Simulation summary

* 4H-carborundum, copper incorporated on the carbon sublattice, 4H structure, copper relaxes away from the quasi-cubic carbon site, net charge +3, 1 × 10^20 defects/cm^3, ignoring scattering by free carriers, within the RTA at 300 K: PBEsol (partly with r2SCAN force constants) + T-matrix and Boltzmann transport (remark: the same calculation in r2SCAN missed its lab check on dopants that give free carriers; the defect's scattering is probably a little low; may not be converged in the phonon mesh; from a small supercell, whose images affect the defect strongly) cut-off frequency below which phonon modes account for 50% of the lattice heat conduction 2.5 THz, phonon mean free path Λ corresponding to a normalized cumulative thermal conductivity of 50% 360 nm